Simulation summary

r2SCAN+rVV10 run on tribarium silicate (112) covered by dinickel germanide (001) (remark: this method failed a lab check: work of separation) finished: work of separation (WoS) = 0.898 J/m2
r2SCAN+rVV10 run on Ag2BaSnS4(001) covered by pentatungsten trisilicide (110) (remark: this method failed a lab check: work of separation) finished: work of separation (WoS) = 1.99 J/m2
r2SCAN+rVV10 run on Fm-3m NiSi2(111) on Im-3m Fe(110) finished: work of separation (WoS) = 3.59 J/m2, smallest cross-interface atomic separation = 2.25 Å, work function of NiSi2 minus that of Fe = -0.349 eV
r2SCAN run on stack with a mixed oxide of magnesium (75%) and gallium (25%) between amorphous SiO2 and amorphous HfO2 (remark: a learned potential made the glass) finished: threshold voltage shift = -0.257 V, added stack thickness Δt = 1.63 Å, energy per cation relative to the crystalline oxide = 0.085 eV